Calculated properties

Q: What does PBEsol give for Ta2Ni3 (space group P4/nmm)?
A: The density of electronic states g(E) within roughly 0.2 eV on either side of the Fermi level is 0.495 states/eV per atom.

Task: estimate the r2SCAN result for Li2CdGeSe3Te (space group Cm) (remark: doubtful).
Answer: directionally averaged hole effective mass (harmonic mean) 0.871 m_0